Simulation summary

scheelite-type LuVO4 (I41/a) | r2SCAN (on a learned potential's structures, which DFT didn't relax again where its forces were small, with any size correction from that potential's own relaxations) | 3D percolation barrier for interstitial H migration: 0.622 eV
rhombohedral ordered Ga0.5Al1.5O3 (R-3, #148) | r2SCAN (on a learned potential's structures, which DFT didn't relax again where its forces were small, with any size correction from that potential's own relaxations) | 3D percolation barrier for interstitial H migration: 1.073 eV
Pr2Sn2O7 (Fd-3m) | r2SCAN (on a learned potential's structures, which DFT didn't relax again where its forces were small, with any size correction from that potential's own relaxations) | 3D percolation barrier for interstitial H migration: 0.674 eV
double perovskite Sr2ZnMoO6 (I4/m, #87) | r2SCAN (on a learned potential's structures, which DFT didn't relax again where its forces were small, with any size correction from that potential's own relaxations) (remark: here with no correction for the supercell's size) | 3D percolation barrier for interstitial H migration: 0.633 eV
triclinic AlVO4 (P-1, #2) | r2SCAN+U (on a learned potential's structures, which DFT didn't relax again where its forces were small, with any size correction from that potential's own relaxations) (remark: here with no correction for the supercell's size) | 3D percolation barrier for interstitial H migration: 0.714 eV
Fe2WO6 (Pbcn) | r2SCAN+U (on a learned potential's structures, which DFT didn't relax again where its forces were small, with any size correction from that potential's own relaxations) | 3D percolation barrier for interstitial H migration: 1.224 eV
orthorhombic CaGd2O4 (Pnma, #62) | r2SCAN (on a learned potential's structures, which DFT didn't relax again where its forces were small, with any size correction from that potential's own relaxations) | 3D percolation barrier for interstitial H migration: 1.013 eV
Ba3In2O6 (I4/mmm) | r2SCAN (on a learned potential's structures, which DFT didn't relax again where its forces were small, with any size correction from that potential's own relaxations) | 3D percolation barrier for interstitial H migration: 0.688 eV